First-principles data

compound & theory & remark & result \\
\hline
GaSe monolayer/Ta(100) & r2SCAN+rVV10 & the sheet didn't stay whole & ideal work of separation (unrelaxed) 5.391 J/m^2; sheet-to-surface distance 1.606 angstrom; WF of the contact 3.987 eV; vacuum level shift on adding the 2D layer 1.148 eV \\
TiSi on SiGe(110) & r2SCAN meta-GGA & - & areal energy density of the interface 1.53 J/m^2 \\
fcc Cu(110) covered by cubic HfO₂(110) (distorted by relaxation) & r2SCAN+rVV10 & this method missed its lab check & electronic contribution to the film's out-of-plane dielectric constant 4.95 \\
GaP0.1875As0.8125/In0.3125Al0.5625Ga0.125P heterostructure (substrate: GaP0.1875As0.8125(001)) & HSE06 + spin-orbit coupling & - & conduction band lineup (second layer measured from the first layer) -0.084 eV; valence band lineup (first layer measured from the second layer) 0.688 eV; computed band gap of the first layer 1.554 eV; computed band gap of the second layer 2.158 eV \\